Computed values

MnAs2O4 (space group C2) by r²SCAN+U → E_form -1.59 eV per atom
RhSe2Ta6 (space group I4/mmm, tetragonal) by rev-vdW-DF2 → density 13.63 g/cm^3, signed distance to the hull of all other phases (positive above) 54 meV/atom, DOS(EF) 0.61 per eV per atom
BaBiSn2 (space group R-3m, rhombohedral) by r²SCAN+rVV10 → density 7.46 g/cm^3, signed distance to the hull of all other phases (positive above) 17 meV/atom, energy of cohesion 3.46 eV per atom, DOS(EF) 0.42 per eV per atom
Fe2MgO3 (space group Cmcm, orthorhombic) by r²SCAN+U → density 4.40 g/cm^3, signed distance to the hull of all other phases (positive above) 65 meV/atom
Ge19Si4Sn3 (space group C2, monoclinic) by r²SCAN+rVV10 → net spin moment 0.00 μ_B/atom
AlRhV6 (space group Pm-3, cubic) by DFT-r2SCAN → V/N 13.4 Å^3/atom
Hf17Te18 (space group P4mm) by r²SCAN+D3 → energy of exfoliation 34.3 meV Å⁻², exfoliation energy per unit area without the van der Waals term 8.7 meV Å⁻²
(101) Al2GaN5SiZn surface (space group P21, monoclinic) by DFT-r2SCAN → ionization potential 5.34 eV